Computed values

We ran DFT (r2SCAN) on Cr$_4$MgAgSe$_8$ (F$\bar{4}$3m, #216) and found that its average net Bader charge per Ag atom is 0.35 e, its average net Bader charge per Mg atom is 1.64 e, its average net Bader charge per Cr atom is 1.27 e and its average net Bader charge per Se atom is -0.88 e.
We ran DFT (r2SCAN) on Hf2Cu7 (C2/m) and found that its average Bader volume of Hf is 13.8 Å³ and its average Bader volume of Cu is 13.4 Å³.
We ran DFT (r2SCAN) on V5WCr4 (P4/mmm) and found that its heat of formation is 0.02 eV atom⁻¹.
When ordered K$_{0.2}$Na$_{0.8}$H (C2/m, #12) is calculated with DFT (r2SCAN), the average net Bader charge per K atom is 0.75 e, the average net Bader charge per Na atom is 0.83 e and the average net Bader charge per H atom is -0.82 e.
When Sr3BiMnO6 (P21/c) is calculated with r2SCAN+U, the Mn quadrupolar coupling magnitude is 8.63 MHz and the Mn NQR frequency ν$_{NQR}$ (highest line) is 2.54 MHz.
When V$_6$Ca$_{10}$O$_{25}$ (P$\bar{6}$, #174) is calculated with DFT (r2SCAN), the CBM effective mass is 26.00 mₑ.
We ran r2SCAN+rVV10 on TbPo (Fm$\bar{3}$m, #225) and found that its free-carrier plasma frequency is 5.56 eV, its v$_F$,rms is 7.57 ×10⁵ m/s and its λ × ρ$_0$ is 12.7 ×10⁻¹⁶ Ω m².
We ran hybrid DFT (HSE06) on C$_{12}$H$_{38}$CuN$_{16}$O$_{12}$ (P$\bar{1}$, #2) and found that its maximum magnitude of the atomic-sphere moment μ(Cu) is 0.67 Bohr magnetons.